* tetragonal La2ZnO2 (space group I4/mmm), C substitutional on O, 1 in 10: HSE12s N(E) within ~0.4 eV of EF 0.274 states/eV per atom
* Cs2Po5 (space group C2/m), (001) surface, 5.3 Å film: HSEsol ionization energy 3.6 eV
* cubic HfZrRuRh (space group F-43m), neutral Zr on the Hf site, 32-atom cell, from the pure elements: HSE06 hybrid DFT (remark: doubtful: it includes the strain energy of another functional's geometry) ΔEf 0.2 eV
* tetragonal Mo3Pt2Cu3 (space group P-4m2): r2SCAN+SOC N(E) within ~0.4 eV of EF 0.595 states/eV per atom
* tetragonal TaCo5Cu2 (space group I4/mmm): BEEF-vdW spin polarization near the Fermi level -57.64 %, largest single-site spin moment (m_max) 1.424 μ_B
* La5Si2Te (space group Fmmm), neutral Te vacancy, 32-atom cell, from the pure elements: r2SCAN meta-GGA (remark: doubtful: this method may have relaxed the cell to another structure than the given one) ΔEf 4.2 eV
* orthorhombic In2SeS(110) slab (space group Pmn21), 7.6 Å film: r2SCAN+D4 γ_surf 0.4 J m⁻²
* La2PdGa10, film with its surfaces parallel to the (101) planes, about 13 Å thick (on the ordered crystal's own axes), with Al for the outermost Ga: DFT (PBEsol) N(E) within ~0.2 eV of EF 0.332 states/eV per atom
* orthorhombic Ti2Ru(001) slab (space group Cmcm), 11.0 Å film: r2SCAN+SOC (remark: doubtful: it includes the strain energy of another functional's geometry) γ_surf 2.4 J m⁻²
* TiIr, film with its surfaces parallel to the (010) planes, about 8 Å thick ({110} on the underlying tetragonal axes), with Co for the outermost Ir: r2SCAN meta-GGA work function 4.1 eV
* triclinic Cu2C3S3 (space group P-1), Ge substitutional on C (site 3 of 3), 1 in 12: MS-PBEl (remark: doubtful: the average over energy may be far from the value at the Fermi level itself, and can even change the other way) N(E) within ~0.4 eV of EF 0.213 states/eV per atom
* hexagonal Rb2NaP (space group P63/mmc), neutral Rb vacancy, 32-atom cell, from the pure elements: r2SCAN+D4 (remark: doubtful) ΔEf 1.1 eV